Q: What does GGA-PBEsol give for MoPt2Ag (space group P4/mmm)?
A: The elastic Debye temperature is 328.9 K.

Q: What does HSE06 hybrid DFT give for SrCdF4 (space group I41/a)?
A: The energy of formation is -3.19 eV per atom.